When the (11-20) face of intermetallic AgAl (space group R-3m, no. 166) (7.3 Å film) is calculated with optB88-vdW, the surface energy is 0.84 J/m2.

We ran DFT-PBE on neutral H in an interstitial position (H_i) in tetragonal tungsten disilicide (space group I4/mmm, no. 139) (27-atom cell) and found that its density of states within about 0.4 eV of the Fermi level is 0.151 states/eV per atom.

We ran MACE-MPA-0 (machine-learned potential) on Zr2O2TeS (space group P21, no. 4) and found that its formation energy is -2.27 eV/atom.

We ran PBE+D3 on the (11-20) face of indium gallium aluminum phosphide InGaAlP3 (space group P3m1, no. 156) (5.9 Å film) and found that its computed smallest direct gap is 0.695 eV.

When hafnium mononitride (HfN) (space group P63/mmc, no. 194) is calculated with DFT-PBE, the density of states within about 0.2 eV of the Fermi level is 0.263 states/eV per atom and the mean Fermi velocity is 6.531 10⁵ m/s.

When a neutral Si vacancy (next to 2 Co and 2 Ni) in Co3NiSi8 (space group Cmmm) (24-atom cell) is calculated with DFT-PBEsol, the mean outward shift of the defect site's first shell of neighbours is 0.010 Å and the largest shift of a host atom is 0.037 Å.

We ran PET-OMat-S (machine-learned potential) on Ag2CuSn (space group Pmn21) and found that its formation energy is 0.04 eV/atom.

When the (11-20) surface of GaAl2P3 (space group P3m1) (5.8 Å film) is calculated with DFT-PBE, the computed smallest direct gap is 0.637 eV.

We ran DFT-PBEsol on a neutral S-site vacancy (V_S) in zinc-blende ZnS (space group F-43m, no. 216) (32-atom cell) and found that its mean outward shift of the defect site's first shell of neighbours is -0.333 Å and its largest shift of a host atom is 0.333 Å.

When the (001) face of orthorhombic TiNiSi (space group Pnma, no. 62) (10.4 Å film) is calculated with DFT-PBEsol, the surface energy is 2.93 J/m2.

Experimentally, Ta (bcc, Im-3m) has a mean surface energy of 2.9 J/m² (value for 0 K). When the (111) face of alpha-tantalum metal (7.6 Å film) is calculated with DFT (LDA) (remark: doubtful: it includes the strain energy of another functional's geometry), the surface energy is 3.08 J/m2.

When the (100) face of nadorite (PbSbO2Cl) (8.5 Å film) is calculated with hybrid DFT (HSE06), the computed smallest direct gap is 2.127 eV.

When a free-standing 2D crystal of Ge2NBr is calculated with DFT-PBE, the mean distance to the nearest neighbour is 2.183 Å, the height between the outermost atoms is 7.990 Å, the lattice constant a is 3.477 Å, the lattice constant b is 4.262 Å and the mean distance from Ge to its nearest neighbour is 2.024 Å.

When a neutral Al vacancy in AlGaO3 (space group R3c) (40-atom cell, from the pure elements) is calculated with DFT (LDA), the formation energy is 13.07 eV.

When VTaC2 (space group P-6) is calculated with DFT-PBEsol, the volume is 11.1 Å³/atom.

We ran DFT (LDA) on the (010) face of titanium palladium silicide TiPdSi2 (space group Pmc21, no. 26) (14.3 Å film) and found that its work function is 4.74 eV.